Calculated properties

Task: estimate the r²SCAN result for the 13 O atoms (those within 4 Å of the defect) at an O vacancy (charge 0; the missing O was bonded to 3 Ga; nearest metals Ga at 1.4 Å, Ga at 1.8 Å, Ga at 2.2 Å, Ga at 3.4 Å and Ga at 3.4 Å) in amorphous InGaO_x (In/Ga = 1/5) (remark: not checked against measurements; a learned potential made the glass).
Answer: average initial-state O 1s BE shift vs. the same atoms in the defect-free cell 0.09 eV

Q: What does r²SCAN give for the 15 O atoms (those within 4 Å of the defect) at an O vacancy holding one H (charge +1; as H on metal; the missing O was bonded to 2 Ga and 1 Zn; nearest metals Ga at 1.7 Å, Ga at 2.2 Å, Zn at 2.7 Å, Ga at 2.9 Å and Ga at 3.5 Å) in amorphous phase of In-Ga-Zn-O with 1:4:1 cation stoichiometry (remark: not checked against measurements; a learned potential made the glass; without the cell's charged background, about 0.2 eV higher per unit of positive charge)?
A: The average initial-state O 1s BE shift vs. the same atoms in the defect-free cell is 0.27 eV.

Task: estimate the r²SCAN result for the 13 non-hydroxyl O atoms (those within 4 Å of the defect) at interstitial H (charge -1; as a hydroxyl; nearest metals Ga at 2.2 Å, Zn at 2.4 Å, Zn at 2.5 Å, Ga at 2.5 Å and Zn at 2.6 Å) in amorphous phase of In-Ga-Zn-O with 1:2:1 cation stoichiometry (remark: not checked against measurements; a learned potential made the glass; metals trap two of the electrons, and in HSE06 such forms are almost never as stable as charge +1; includes a lasting rearrangement of the glass; without the cell's charged background, about 0.2 eV higher per unit of positive charge).
Answer: average initial-state O 1s BE shift vs. the same atoms in the defect-free cell -0.06 eV